Simulation summary

1. hexagonal Na₂Se₂ (disodium diselenide) (No. 194), (0001) face: r2SCAN surface energy 0.37 J/m²
2. tetragonal Hf₂Si (dihafnium silicide) (No. 140), (101) face: r2SCAN+rVV10 surface energy 2.57 J/m²
3. tetragonal Mn₂Fe₃Al₄ (No. 139), (110) face: r2SCAN surface energy 1.76 J/m²
4. monoclinic LaPO₄ (lanthanum(III) phosphate) (No. 14), (031) face: r2SCAN (remark: perhaps lowered by a distortion) surface energy 0.74 J/m²
5. Cu2HgSiS4 (Pmn21), (110) surface: r2SCAN surface energy 0.26 J/m²
6. ZrTe (P-6m2), (10-11) surface: r2SCAN surface energy 1.10 J/m²
7. La5ZnPb3 (P63/mcm), (10-12) surface: r2SCAN (remark: perhaps lowered by a distortion) surface energy 0.79 J/m²
8. MgHgZn2Se4 (I-42m), (102) surface: r2SCAN+rVV10 surface energy 0.49 J/m²
9. Ga7Te10 (R32), (21-31) surface: r2SCAN+rVV10 (remark: perhaps lowered by a distortion) surface energy 0.49 J/m²
10. tetragonal FePt₄ (No. 87), (231) face: r2SCAN surface energy 1.82 J/m²
11. orthorhombic AuSi (No. 62), (211) face: r2SCAN surface energy 0.72 J/m²
12. tetragonal AgZn₂InTe₄ (No. 121), (001) face: r2SCAN surface energy 0.35 J/m²